| Compound | Case | Theory | Remark | Result |
|---|---|---|---|---|
| aqueous conversion of [TaO(OH)3(H2O)2] and C3H4O4 into [Ta(C3H2O4)(OH)3(H2O)] with elimination of 2 H2O | ligand, in any protonation state: malonate | ωB97M-V/C-PCM//B3LYP-D4 with no outer waters | not checked against measurements, and ωB97M-V/SMD's mean absolute error on binding constants is 8.1 log units | log10 of the equilibrium constant at 25 °C 9.4 |
| ligand-exchange equilibrium [VO2F(OH)]⁻ + HF ⇌ [VO2F2]⁻ + H2O in water | - | r²SCAN-D4/SMD//B3LYP-D4 with 12 explicit outer waters | not checked against measurements, and ωB97M-V/SMD's mean absolute error on binding constants is 1.8 log units | log10 of the equilibrium constant at 25 °C -0.7 |
| [Hf(OH)2(H2O)6]²⁺ + NH2OH = [Hf(NH2O)(OH)(H2O)5]²⁺ + 2 H2O (aqueous) | ligand, in any protonation state: hydroxylamine | r²SCAN-D4/SMD//B3LYP-D4 with 12 explicit outer waters | not checked against measurements, and ωB97M-V/SMD's mean absolute error on binding constants is 1.8 log units | log10 of the equilibrium constant at 25 °C 5.2 |
| ligand-exchange equilibrium [Ge(OH)5]⁻ + H4SiO4 ⇌ [Ge(H3SiO4)(OH)4]⁻ + H2O in water | ligand, in any protonation state: silicate | ωB97M-V/SMD//B3LYP-D4 with no outer waters | not checked against measurements, and ωB97M-V/SMD's mean absolute error on binding constants is 8.1 log units | log10 of the equilibrium constant at 25 °C 3.0; standard Gibbs energy of reaction at 25 °C -16.9 kJ/mol |
| aqueous conversion of [Ti(C2H4NO2)(OH)3(H2O)] and C2H5NO2 into [Ti(C2H4NO2)2(OH)2] with elimination of 2 H2O | ligand, in any protonation state: glycinate | ωB97M-V/SMD//B3LYP-D4 with no outer waters | not checked against measurements, and ωB97M-V/SMD's mean absolute error on binding constants is 8.1 log units | log10 of the equilibrium constant at 25 °C 3.6; standard Gibbs energy of reaction at 25 °C -20.3 kJ/mol |
| the aqueous equilibrium [SiF5(OH)]²⁻ + HF ⇌ [SiF6]²⁻ + H2O | - | ωB97M-V/SMD//B3LYP-D4 with no outer waters | not checked against measurements, and ωB97M-V/SMD's mean absolute error on binding constants is 8.1 log units | log10 of the equilibrium constant at 25 °C 11.2; standard Gibbs energy of reaction at 25 °C -63.7 kJ/mol |
| reaction [TaO(OH)3(H2O)2] + C3H7NO2 ⇌ [TaO(C3H7NO2)(OH)3(H2O)] + H2O in aqueous solution | ligand, in any protonation state: L-alaninate | ωB97M-V/SMD//B3LYP-D4 with 12 explicit outer waters plus a DLPNO-CCSD(T) correction found without them | not checked against measurements, and ωB97M-V/SMD's mean absolute error on binding constants is 1.8 log units | log10 of the equilibrium constant at 25 °C 0.2 |
| the aqueous equilibrium [TiO(OH)4]²⁻ + Cl⁻ + H⁺ ⇌ [TiO2Cl(OH)]²⁻ + 2 H2O | - | LC-ωPBE-D3(BJ)/SMD//B3LYP-D4 with no outer waters and a literature proton hydration energy | not checked against measurements, and ωB97M-V/SMD's mean absolute error on binding constants is 8.1 log units | log10 of the equilibrium constant at 25 °C 12.4 |